α-cristobalite SiO2(101) slab terminated by 4.9 single Si–OH groups per nm² of surface, etch step (*O)3Si(OCH3) + HF(g) → (*O)2SiF(OCH3) + *OH (HF breaking the Si-O back bond), supercell cross-section 1.63 nm²; r²SCAN+rVV10 (remark: the product has a lower form; charges from the smooth valence density); combined Bader charge of the atoms originally in the gas phase, with the products still adsorbed: -0.17 e
bare GaN(10-10) slab, etch step CF3I(g) → CF3 (on 1 Ga) + I (on 1 Ga), where the CF3 is held only through its F, with no bond from its C to the surface (CF3I breaking its C-I bond), supercell cross-section 0.99 nm²; r²SCAN+rVV10 (remark: charges from the smooth valence density); total Bader charge Q of the gas-derived atoms in the TS structure: -0.42 e
bare GaSb(110) slab, etch step *GaBr + HBr(g) → *GaBr-Br + H (on 1 Sb), where Br is shared with Ga (HBr splitting its H-Br bond; once the site has reacted with 1 HBr), supercell cross-section 1.58 nm²; r²SCAN+rVV10 (remark: charges from the smooth valence density); combined Bader charge of the atoms originally in the gas phase, with the products still adsorbed: -0.81 e
bare InAs(110), etch step *InCl + HCl(g) → *InCl-Cl + H (on 1 As), where Cl is shared with In (HCl splitting its H-Cl bond; once the site has reacted with 1 HCl), 1.57 nm² cell; r²SCAN+rVV10 (remark: charges from the smooth valence density); combined Bader charge of the atoms originally in the gas phase, with the products still adsorbed: -0.86 e
H-covered AlN(000-1), reaction GaCl(g) + H* → GaHCl* (insertion in a surface bond) at a surface N atom, H on three top atoms in four, 1.00 nm² cell; r²SCAN+rVV10 (remark: charges from the smooth valence density); Bader net charge of the atoms supplied by the gas, at the transition state: 0.41 e; Q_Bader (gas-derived atoms, adsorbed products): 0.77 e